[r2SCAN on HSE06 geometries] α-quartz O2Si, F–F complex (FO–FO), charge +1, spin 1/2, about C1 symmetry, nucleus: O with 2 Si at 1.59 to 1.63 Å, 1.59 Å from the atom with the most spin, the lower in isotropic coupling's size of 2 such (remark: this charge is never the stable one): electric quadrupole interaction constant eQV_zz/h of O-17 = -5.35 MHz, spin-up minus spin-down electron count in the atom's Voronoi cell = 0.048 electrons